Computed values

formula	symmetry	case	method	result
WMoSe<sub>2</sub>S<sub>2</sub>	P-6m2	(4,4) superlattice	GFN1-xTB (tight binding)	elastic constant C<sub>33</sub> 82.04 GPa; elastic constant C<sub>44</sub> 10.85 GPa; isotropic Poisson ratio (VRH) 0.259
KGeSb	P6<sub>3</sub>mc	-	r²SCAN	elastic constant C<sub>33</sub> 45.33 GPa; elastic constant C<sub>44</sub> 16.09 GPa; isotropic Poisson ratio (VRH) 0.233; longitudinal wave velocity of the polycrystalline aggregate 3.657 km s⁻¹; speed of sound (shear waves, polycrystal) 2.157 km s⁻¹; Debye temperature from elastic constants 223.8 K
Mo<sub>2</sub>S<sub>2</sub>TeSe	R3m	(1,1) superlattice	LDA	elastic constant C<sub>33</sub> 59.65 GPa; elastic constant C<sub>44</sub> 19.91 GPa; isotropic Poisson ratio (VRH) 0.232
MoSTe	R3m	-	r2SCAN+rVV10	elastic constant C<sub>33</sub> 49.52 GPa; elastic constant C<sub>44</sub> 15.61 GPa; isotropic Poisson ratio (VRH) 0.233